Simulation summary

* Nb2GaC (R3m): PBEsol+DMFT largest lasting moment of a d shell in the paramagnet 0.066 μB, largest instantaneous moment of a d shell 1.693 μB, mass enhancement of the quasiparticles 1.079
* lanthanum copper tin selenide (La3CuSnSe7) (#173), (0001) plane strained biaxially by +2%, remaining dimensions unchanged: DFT-r2SCAN mean distance to the nearest neighbour 2.603 Å, shortest distance from Cu to its first shell of neighbours 2.387 Å, longest distance from Cu to its first shell of neighbours 2.387 Å
* ordered CoGa0.8Al0.2 (#123), ε_[110] = -1.5%, uniaxial: HSE12s+SOC (remark: doubtful: the cells may be in different spin or electronic states, so their differences needn't come from the stated change) density of states within about 0.2 eV of the Fermi level 0.240 states/eV per atom
* gallium yttrium nitride (GaYN2) (#164): DFT (LDA) electron effective mass 0.24 electron masses
* Sn2PtS6 (P-3m1): BEEF-vdW formation energy -0.4 eV per atom
* gallium bromide (GaBr2) (#12), at 3 GPa: evGW0@PBEsol calculated band gap 4.2 eV
* ZrHfSeO5 (#6), ε_[010] = -1%, uniaxial: rev-vdW-DF2 volume 13 Å³ per atom
* copper vanadium aluminum oxide (Cu2VAlO4) (#164): CHGNet 0.3.0 (machine-learned potential) bulk modulus 137 GPa
* intermetallic ScTiHf2Pd12 (#139), ε_[100] = -1.5%, uniaxial: SOGGA volume 15 Å³ per atom
* cadmium molybdenum fluoride (CdMoF6) (#194): PET-OMat-S (machine-learned potential) lowest optical phonon at the zone centre (negative if imaginary) -107.8 cm⁻¹
* rubidium iron fluoride (Rb2FeF5) (#123): B1WC magnetic moment 0.0 μB per atom
* intermetallic Fe6Co (#166), at 4.5 GPa: DFT-PBEsol change in volume -2.047 %
* C10H12N2O8Se2 (#2): vdW-DF-C09 (remark: doubtful) electron effective mass 5.74 electron masses
* Mg4As2N (#139): PET-OMat-S (machine-learned potential) bulk modulus 71 GPa
* beta-Nb2C (#162), uniaxial [11-20] strain of -3%, laterally clamped: DFT-PBEsol density of states within about 0.2 eV of the Fermi level 0.437 states/eV per atom, energy relative to the unstrained cell 17.79 meV/atom, uniaxial stress, positive in tension -13.70 GPa
* AlIn2TeSe2 (#8), under biaxial strain of -1% in the (001) plane: PET-OMAD-S+D3(BJ) (machine-learned potential) energy relative to the unstrained cell 1.557 meV/atom, mean in-plane stress, positive in tension -0.891 GPa
* intermetallic HfTiCu3 (#99): SCAN+rVV10 density of states within about 0.2 eV of the Fermi level 0.350 states/eV per atom, spin polarisation near the Fermi level -5.06 %, largest spin moment on one atom 0.298 μB
* intermetallic MgScRhPt (#131): DFT-PBEsol volume 16 Å³ per atom
* Li2CaPbCl6 (R3), +1.5% uniaxial strain along [0001]: DFT-PBEsol (remark: doubtful) hole mass (harmonic mean over directions) 2.391 m_e
* intermetallic BaHgPb (#194): DFT-HSE06 (remark: doubtful: it includes the strain energy of another functional's geometry) formation energy -0.6 eV per atom
* intermetallic Pt3Al (#221), under biaxial strain of +2% in the (111) plane: DFT-r2SCAN (remark: doubtful) energy relative to the unstrained cell 14.78 meV/atom
* ZrPt3TeSe7 (#156), ε_[11-20] = -3%, uniaxial: r2SCAN+D3(BJ) density of states within about 0.4 eV of the Fermi level 0.180 states/eV per atom, energy relative to the unstrained cell 7.670 meV/atom, uniaxial stress, positive in tension -3.593 GPa
* NbSn2S5Se (P3m1), -2.25% uniaxial strain along [11-20]: r2SCAN+rVV10 volume 22 Å³ per atom
* alpha-Si3N4: DFT-r2SCAN hole mass (harmonic mean over directions) 1.365 m_e